Simulation summary

[r2SCAN meta-GGA] Sr4NBiO [I4mm] (remark: without LO-TO splitting): top zone-centre optical mode = 379 cm^-1
[DFT (PBEsol)] beta-gallia, -1% biaxial strain in the (001) plane: ΔE vs. the undeformed cell = 2.132 meV/atom, mean in-plane stress σ_∥ (positive = tensile) = -3.215 GPa